Q: What does N12-SX give for orthorhombic Ag1 F5 Mg1 Zn1 in No. 36 (remark: doubtful: it includes the strain energy of another functional's geometry)?
A: The energy of mixing from Mg2AgF5 and Zn2AgF5 in the Cmcm structure is -0.774 meV/atom.